First-principles data

At the r2SCAN shifted to the HSE06 gap level, orthorhombic Ca2 La1 N4 Ta1 in #31 shows a refractive index at 589 nm (along a) of 2.46, a refractive index at 589 nm (along b) of 2.39 and a refractive index at 589 nm (along c) of 2.40. At the r2SCAN shifted to the HSE06 gap level, monoclinic K2ZnZr2F12·6H2O in #14 shows a refractive index at 589 nm (at 47° from c) of 1.45, a refractive index at 589 nm (along b) of 1.47 and a refractive index at 589 nm (at 23° from a) of 1.47. According to r2SCAN+rVV10 shifted to the HSE06 gap, monoclinic C8H12N2S4 in #14 has a refractive index at 589 nm (along b) of 1.81, a refractive index at 589 nm (at 7° from a) of 1.84 and a refractive index at 589 nm (nearly perpendicular to the ab plane) of 1.99. At the r2SCAN+rVV10 shifted to the HSE06 gap level, triclinic C12H16Br2CuN4O2 in #2 shows a refractive index at 589 nm (at 14° from a) of 1.71, a refractive index at 589 nm (at 47° from c) of 1.86 and a refractive index at 589 nm (at 43° from b) of 1.94. At the r2SCAN shifted to the HSE06 gap level, rhombohedral Ag6 Cl1 F1 Se2 in #146 shows a refractive index at 589 nm (across c) of 2.98 and a refractive index at 589 nm (along c) of 3.47. At the r2SCAN shifted to the HSE06 gap level, Li4Ba2SrAs4 in Immm shows a refractive index at 589 nm (along a) of 3.13, a refractive index at 589 nm (along b) of 3.18 and a refractive index at 589 nm (along c) of 3.11. At the r2SCAN shifted to the HSE06 gap level, 2M-CaZrTi2O7 shows a refractive index at 589 nm (at 7° from a) of 2.16, a refractive index at 589 nm (along b) of 2.23 and a refractive index at 589 nm (nearly perpendicular to the ab plane) of 2.27. According to r2SCAN shifted to the HSE06 gap, rhombohedral O2 Rb1 Yb1 in #166 has a refractive index at 589 nm (across c) of 1.79 and a refractive index at 589 nm (along c) of 1.72. At the r2SCAN+U+rVV10 shifted to the HSE06 gap level, monoclinic Bi1 Cr1 O4 in #14 shows a refractive index at 589 nm (at 21° from c) of 2.47, a refractive index at 589 nm (at 58° from a) of 2.63 and a refractive index at 589 nm (along b) of 2.78. At the r2SCAN shifted to the HSE06 gap level, rhombohedral Cu1 Nd1 O2 in #166 shows a refractive index at 589 nm (across c) of 2.19 and a refractive index at 589 nm (along c) of 2.02. According to r2SCAN+rVV10 shifted to the HSE06 gap, monoclinic C14H20N2NaO2P in #9 has a refractive index at 589 nm (along b) of 1.68, a refractive index at 589 nm (at 17° from c) of 1.73 and a refractive index at 589 nm (at 12° from a) of 1.90. According to r2SCAN+rVV10 shifted to the HSE06 gap, orthorhombic Al1 Bi3 Se6 in #36 has a refractive index at 589 nm (along a) of 5.13, a refractive index at 589 nm (along b) of 5.42 and a refractive index at 589 nm (along c) of 4.85. According to r2SCAN+rVV10 shifted to the HSE06 gap, orthorhombic Br1 Cl1 Li1 Rb1 in #63 has a refractive index at 589 nm (along a) of 1.66, a refractive index at 589 nm (along b) of 1.66 and a refractive index at 589 nm (along c) of 1.65. According to r2SCAN+rVV10 shifted to the HSE06 gap, triclinic C24H22ClNO3 in #1 has a refractive index at 589 nm (at 32° from c) of 1.69, a refractive index at 589 nm (at 41° from a) of 1.82 and a refractive index at 589 nm (at 50° from a) of 2.00. According to r2SCAN+rVV10 shifted to the HSE06 gap, triclinic C2H7N11 in #2 has a refractive index at 589 nm (at 27° from c) of 1.46, a refractive index at 589 nm (at 27° from a) of 1.86 and a refractive index at 589 nm (at 56° from b) of 1.91. According to r2SCAN+rVV10 shifted to the HSE06 gap, AcMgPbI in R-3m has a refractive index at 589 nm (across c) of 4.54 and a refractive index at 589 nm (along c) of 3.89. According to r2SCAN shifted to the HSE06 gap, orthorhombic As1 O5 Ta1 in #62 has a refractive index at 589 nm (along a) of 1.81, a refractive index at 589 nm (along b) of 1.89 and a refractive index at 589 nm (along c) of 1.84. According to r2SCAN+rVV10 shifted to the HSE06 gap, monoclinic Cd2 Rb2 Se1 Te2 in #12 has a refractive index at 589 nm (at 14° from c) of 2.49, a refractive index at 589 nm (at 18° from a) of 2.65 and a refractive index at 589 nm (along b) of 2.70. At the r2SCAN+U+rVV10 shifted to the HSE06 gap level, monoclinic Au1 Cl6 Mn1 Rb1 in #5 shows a refractive index at 589 nm (at 39° from a) of 1.72, a refractive index at 589 nm (at 47° from c) of 2.09 and a refractive index at 589 nm (along b) of 2.48. According to r2SCAN shifted to the HSE06 gap, orthorhombic Al2 Ca1 N4 Si1 in #31 has a refractive index at 589 nm (along a) of 2.10, a refractive index at 589 nm (along b) of 2.09 and a refractive index at 589 nm (along c) of 2.07. According to r2SCAN shifted to the HSE06 gap, FrNa2Cu3P2 in R-3m has a refractive index at 589 nm (across c) of 4.61 and a refractive index at 589 nm (along c) of 3.06. At the r2SCAN shifted to the HSE06 gap level, trigonal Cs1 F6 K1 Rh1 in #149 shows a refractive index at 589 nm (across c) of 1.51 and a refractive index at 589 nm (along c) of 1.49. In experiments on GeSe2 (phase not stated), the refractive index is 2.83 (at 589 nm, middle principal value) and the refractive index is 3.32 (at 589 nm, greatest principal value). According to r2SCAN+rVV10 shifted to the HSE06 gap, cristobalite-like germanium diselenide in #122 has a refractive index at 589 nm (across c) of 2.95 and a refractive index at 589 nm (along c) of 2.91. At the r2SCAN+rVV10 shifted to the HSE06 gap level, monoclinic C6H12N2O8S3Zn in #4 shows a refractive index at 589 nm (at 41° from a) of 1.73, a refractive index at 589 nm (along b) of 1.80 and a refractive index at 589 nm (at 36° from c) of 2.00.